{"compound": "Zn₄AlPS₄", "space_group": "#82", "method": "r²SCAN", "conduction-band density of states effective mass [m0]": 0.20, "lightest principal electron mass [m0]": 0.21, "largest principal value of the conduction-band effective mass tensor [m0]": 0.21, "vertical energy gap from the conduction band edge to the next band up [eV]": 2.40, "hole density-of-states effective mass [m0]": 3.24, "effective hole mass mh* along the direction of smallest mass [m0]": 1.05}
{"compound": "Ca3H4Br2", "space_group": "I4/mmm", "method": "r²SCAN+rVV10", "conduction-band density of states effective mass [m0]": 1.70, "lightest principal electron mass [m0]": 0.57, "vertical energy gap from the conduction band edge to the next band up [eV]": 1.88, "hole density-of-states effective mass [m0]": 2.81, "effective hole mass mh* along the direction of smallest mass [m0]": 1.27, "vertical energy spacing from the valence band edge to the next band below [eV]": 1.28}
{"compound": "Sr₂GeP₄", "space_group": "#122", "method": "r²SCAN", "conduction-band density of states effective mass [m0]": 2.738, "lightest principal electron mass [m0]": 0.96, "largest principal value of the conduction-band effective mass tensor [m0]": 1.65, "vertical energy gap from the conduction band edge to the next band up [eV]": 0.68, "hole density-of-states effective mass [m0]": 3.613, "effective hole mass mh* along the direction of smallest mass [m0]": 1.47}
{"compound": "TlFeSe₂", "space_group": "#119", "method": "r²SCAN", "conduction-band density of states effective mass [m0]": 2.06, "lightest principal electron mass [m0]": 1.29, "largest principal value of the conduction-band effective mass tensor [m0]": 10.71, "vertical energy gap from the conduction band edge to the next band up [eV]": 0.18, "hole density-of-states effective mass [m0]": 2.39, "effective hole mass mh* along the direction of smallest mass [m0]": 0.61}
{"compound": "Bi₂CrS₄Cl", "space_group": "#12", "method": "r²SCAN+rVV10", "conduction-band density of states effective mass [m0]": 1.72, "lightest principal electron mass [m0]": 0.44, "largest principal value of the conduction-band effective mass tensor [m0]": 5.67, "vertical energy gap from the conduction band edge to the next band up [eV]": 0.52, "hole density-of-states effective mass [m0]": 1.97, "effective hole mass mh* along the direction of smallest mass [m0]": 0.78}
{"compound": "CoTeCl", "space_group": "#12", "method": "r²SCAN+rVV10", "conduction-band density of states effective mass [m0]": 2.69, "lightest principal electron mass [m0]": 0.56, "largest principal value of the conduction-band effective mass tensor [m0]": 1.98, "vertical energy gap from the conduction band edge to the next band up [eV]": 0.41, "hole density-of-states effective mass [m0]": 10.22, "effective hole mass mh* along the direction of smallest mass [m0]": 2.29}
{"compound": "lead hafnate (PbHfO₃)", "space_group": "#161", "method": "r²SCAN", "conduction-band density of states effective mass [m0]": 0.82, "lightest principal electron mass [m0]": 0.38, "largest principal value of the conduction-band effective mass tensor [m0]": 0.39, "vertical energy gap from the conduction band edge to the next band up [eV]": 1.40, "hole density-of-states effective mass [m0]": 2.68, "effective hole mass mh* along the direction of smallest mass [m0]": 1.04}
{"compound": "CaAl₂SiO₆", "space_group": "#14", "method": "r²SCAN", "conduction-band density of states effective mass [m0]": 0.45, "lightest principal electron mass [m0]": 0.42, "largest principal value of the conduction-band effective mass tensor [m0]": 0.49, "vertical energy gap from the conduction band edge to the next band up [eV]": 1.57, "hole density-of-states effective mass [m0]": 10.44, "effective hole mass mh* along the direction of smallest mass [m0]": 3.59}
{"compound": "CsCuTe", "space_group": "#194", "method": "r²SCAN+rVV10", "conduction-band density of states effective mass [m0]": 0.94, "lightest principal electron mass [m0]": 0.44, "largest principal value of the conduction-band effective mass tensor [m0]": 0.48, "vertical energy gap from the conduction band edge to the next band up [eV]": 0.55, "hole density-of-states effective mass [m0]": 1.18, "effective hole mass mh* along the direction of smallest mass [m0]": 0.29}
{"compound": "CaCdGe2N4", "space_group": "I-4", "method": "r²SCAN", "conduction-band density of states effective mass [m0]": 0.20, "lightest principal electron mass [m0]": 0.20, "largest principal value of the conduction-band effective mass tensor [m0]": 0.21, "vertical energy gap from the conduction band edge to the next band up [eV]": 2.30, "hole density-of-states effective mass [m0]": 6.76, "effective hole mass mh* along the direction of smallest mass [m0]": 2.01}
{"compound": "magnesium indium telluride (MgIn₂Te₄)", "space_group": "#121", "method": "r²SCAN+rVV10", "conduction-band density of states effective mass [m0]": 0.16, "lightest principal electron mass [m0]": 0.14, "largest principal value of the conduction-band effective mass tensor [m0]": 0.21, "vertical energy gap from the conduction band edge to the next band up [eV]": 1.35, "hole density-of-states effective mass [m0]": 1.51, "effective hole mass mh* along the direction of smallest mass [m0]": 0.51}
{"compound": "Ga₃Ge₄P₃", "space_group": "#44", "method": "r²SCAN", "conduction-band density of states effective mass [m0]": 0.65, "lightest principal electron mass [m0]": 0.14, "largest principal value of the conduction-band effective mass tensor [m0]": 0.40, "vertical energy gap from the conduction band edge to the next band up [eV]": 0.68, "hole density-of-states effective mass [m0]": 0.80, "effective hole mass mh* along the direction of smallest mass [m0]": 0.09}
{"compound": "ordered BaSn₀.₅Ge₀.₅O₃", "space_group": "#225", "method": "r²SCAN", "conduction-band density of states effective mass [m0]": 0.15, "lightest principal electron mass [m0]": 0.16, "largest principal value of the conduction-band effective mass tensor [m0]": 0.16, "vertical energy gap from the conduction band edge to the next band up [eV]": 4.92, "hole density-of-states effective mass [m0]": 6.33, "effective hole mass mh* along the direction of smallest mass [m0]": 1.88}
{"compound": "antimony selenoiodide (SbSeI)", "space_group": "#62", "method": "r²SCAN+rVV10", "conduction-band density of states effective mass [m0]": 1.03, "lightest principal electron mass [m0]": 0.20, "largest principal value of the conduction-band effective mass tensor [m0]": 1.02, "vertical energy gap from the conduction band edge to the next band up [eV]": 0.11, "hole density-of-states effective mass [m0]": 3.59, "effective hole mass mh* along the direction of smallest mass [m0]": 0.92}
{"compound": "aluminum oxyiodide (AlOI)", "space_group": "#59", "method": "r²SCAN+D4", "conduction-band density of states effective mass [m0]": 1.75, "smallest vertical gap to the next band up among states near the conduction band edge [eV]": 0.16, "lightest principal electron mass [m0]": 0.42, "largest principal value of the conduction-band effective mass tensor [m0]": 4.03, "vertical energy gap from the conduction band edge to the next band up [eV]": 0.61, "hole density-of-states effective mass [m0]": 2.54}
{"compound": "AsTeBr", "space_group": "C2/m", "method": "r²SCAN+rVV10", "conduction-band density of states effective mass [m0]": 0.47, "lightest principal electron mass [m0]": 0.19, "largest principal value of the conduction-band effective mass tensor [m0]": 0.69, "vertical energy gap from the conduction band edge to the next band up [eV]": 1.37, "hole density-of-states effective mass [m0]": 1.42, "effective hole mass mh* along the direction of smallest mass [m0]": 0.31}